DFT-r2SCAN run on rhenium (P6₃/mmc), C interstitial migration, highest saddle point for diffusion in the (001) plane, C coordinated by 4 Re finished: Bader charge of C = -1.14 e, Bader volume of C = 8.0 Å³
optB88-vdW//rev-vdW-DF2 run on decomposition of surface-bound SiH₂I₂ to surface-bound SiHI₂ and H on Si-terminated MnP-type RhSi(011) (b < a < c) bearing an I precoverage of 8.2 per nm², lateral cell area: 1.58 nm² (remark: not checked against measurements; the layer rearranges into a higher form than its reference, and a lower one may exist) finished: reaction energy (each species adsorbed separately) = 1.39 eV
rev-vdW-DF2 run on reaction Al(C₂H₅)₃* → Al(C₂H₅)₂* + C₂H₅* on Al-terminated Al₃Ta(110) precovered with 5.0 C₂H₅ per nm², lateral cell area: 1.4 nm² (remark: this method missed its lab check on clean surfaces' barriers; it may split as it lands; the layer rearranges into a higher form than its reference, and a lower one may exist; no saddle, and the path may rise further) finished: energy of the proposed path's top above the adsorbed reactant = 1.88 eV
DD-r²SCAN + one-dimensional multiphonon theory with HSE06 coupling run on A-lanthanum oxide, substitutional C impurity at the La site, spin-polarized, total moment 0 μB at charge state +1 and 1 μB at charge state 0 (remark: one charge is never the lowest (negative U); from an extrapolated curve; near or past the s-wave limit, so it only shows fast capture; such values missed their lab check badly, and real capture can be far faster) finished: direct multiphonon capture cross-section at 300 K (electron capture at charge +1) = 1e-13 cm²
ωB97M-V//ωB97X-D3(BJ) run on an intermediate of the gas-phase ligand exchange RhCl3 + Al(N(CH3)2)3 → Rh(N(CH3)2)Cl2 + Al(N(CH3)2)2Cl, singlet, with both the old and the new bonds (remark: not checked against measurements; a ground state's spin is unsure) finished: enthalpy at 298 K relative to the separated reactants = -361.4 kJ/mol
DD-PBE0 on HSE06 geometries run on h-boron nitride, complex of a substitutional Mg impurity at the B site and antisite B on the N sublattice, at the measured lattice, charge +2, spin 1/2, about Cs symmetry, nucleus: B with 3 N at 1.53 to 1.62 Å, part of the defect and with the most spin finished: isotropic ¹¹B hyperfine coupling a = 172 MHz, axial ¹¹B hyperfine coupling b (A∥ = a + 2b) = 30.4 MHz, net spin on the atom (in its Voronoi cell) = 0.462 electrons
DFT-r2SCAN run on amorphous Ga-Zn oxide (Ga:Zn = 1:1), Zn atom (bonded to 6 O; 3.85 Å from the defect) at an O vacancy (charge +2; the missing O was bonded to 2 Ga and 2 Zn; nearest metals Ga at 1.9 Å, Zn at 2.2 Å, Zn at 2.3 Å, Ga at 3.3 Å and Zn at 3.6 Å) (remark: not checked against measurements; a learned potential made the glass; includes a lasting rearrangement of the glass; without the cell's charged background, about 0.2 eV higher per unit of positive charge; with the core hole its sign may differ) finished: initial-state Zn 1s binding-energy shift (relative to its element's mean in the defect-free film) = -0.43 eV, initial-state Zn 1s binding-energy shift (relative to the same atom without the defect) = 0.20 eV
r²SCAN+rVV10 run on SiO₂(101) (α-cristobalite, 4.9 single silanols/nm²), gain peak (mostly the O-H stretch of hydrogen-bonded OH bonded to Si) in the infrared difference spectrum (after less before, reacting groups only, field normal to the surface, 20 cm-1 line width) of the step O-HfBr3* + NH3 → O-HfBr2(NH2)* + HBr (earlier: HfBr4 binds at O-H and loses Br as HBr), A_cell = 1.6 nm² (remark: not checked against measurements; the product may have lower forms) finished: infrared intensity gained (per cell, as that of one line of the same height) = 310 km/mol
transition-state theory with Eckart tunneling on r²SCAN-D4//ωB97X-D3(BJ) run on gas-phase metathesis SiH₂(CH₃)(N(CH₃)₂) + Al(CH₃)₃ → SiH(CH₃)₂(N(CH₃)₂) + AlH(CH₃)₂ (remark: not checked against measurements) finished: log10 of the rate constant in cm³ molecule⁻¹ s⁻¹ (100 °C, high-pressure limit) = -21.8, log10 of the rate constant in cm³ molecule⁻¹ s⁻¹ (200 °C, high-pressure limit) = -20.5, log10 of the rate constant in cm³ molecule⁻¹ s⁻¹ (300 °C, high-pressure limit) = -19.6, log10 of the rate constant in cm³ molecule⁻¹ s⁻¹ (400 °C, high-pressure limit) = -19.0
HSE06 + transition-state theory with a kT/h prefactor run on regular silicon–nitrogen bond near the interface of Si₃N₄ on the polar faces of Al₀.₂₅Ga₀.₇₅N, 1.1 Å into the amorphous Si3N4 from interface 2, the N face, (000-1), of Al0.25Ga0.75N against Si3N4, total charge 0, reaction: Si-N + H2 → Si-H + H-N (remark: one path at one site in one model; the bonds that change differ from those named; not checked against measurements) finished: log10 of the zero-point-corrected forward rate per second (at 125 °C) = -17.1, log10 of the zero-point-corrected forward rate per second (at 400 °C) = -4.6, log10 of the zero-point-corrected reverse rate per second (at 125 °C) = -15.1, log10 of the zero-point-corrected reverse rate per second (at 400 °C) = -3.4
HISS run on HfO₂/SiO₂ on a Si(110) substrate, Si dangling bond (backed by three Si, a centre of the Pb family) near the interface, 0.6 Å deep in Si, interface 4, bottom Si(110)/SiO₂ interface (remark: one site in one model; shallow levels aren't counted) finished: stable charge with the Fermi level at the VBM of Si = 1 e, stable charge with the Fermi level at the CBM of Si = -1 e
PBEsol on HSE06 geometries run on β-Ga2O3 (C2/m), Ca on Ga's site next to Fe on Ga's site, charge +1, spin 3/2, on the Ga site with 6 O at a mean 2.00 Å and the Ga site with 6 O at a mean 2.00 Å, about C1 symmetry, nucleus: O with 1 Fe at 1.87 Å and 2 Ga at 1.89 to 1.93 Å, 1.87 Å from the atom with the most spin (remark: the ground state is unsure) finished: isotropic ¹⁷O hyperfine coupling a = -4.37 MHz, axial ¹⁷O hyperfine coupling b (A∥ = a + 2b) = -5.42 MHz, quadrupole coupling eQVzz/h of ¹⁷O = 6.29 MHz, net spin on the atom (in its Voronoi cell) = 0.100 electrons